{"formula": "a free-standing (112) film of 8 cation layers cut from tetragonal (P42/nmc) HfO2", "case": "indexed on a 3.6 × 3.6 × 5.2 Å cell, with 3 × (O replaced by 2 F) on each face per 36 Å² cell", "xc": "r²SCAN+rVV10", "remark": "not checked against measurements", "energy of the uncleaved crystal above the bulk monoclinic phase (space group P21/c) [meV per cation]": 127.8}
{"formula": "(111) slab in vacuum with 3 cation layers cleaved from bulk cubic ZrO₂ (space group P4̄3m)", "case": "adsorbate-free, no symmetry breaking allowed", "xc": "HSE06 on r²SCAN+rVV10 geometries", "remark": "not checked against measurements", "energy of the uncleaved crystal above the bulk monoclinic phase (space group P21/c) [meV per cation]": 124.0}
{"formula": "a free-standing (001) film of 12 cation layers cut from polar orthorhombic (Pca21) Hf0.5Zr0.5O2", "case": "polar axis c, Hf and Zr in alternate planes, bare, faces named by its polarization as cut", "xc": "one-shot HSE06 on r²SCAN+rVV10 orbitals and geometries", "remark": "not checked against measurements", "energy of the uncleaved crystal above the bulk monoclinic phase (space group P21/c) [meV per cation]": 66.7}